Calculated properties

Calculations on a (001)-oriented slab of LaSn (about 13 Å thick) with DFT-PBEsol yield a workfunction of 3.21 eV.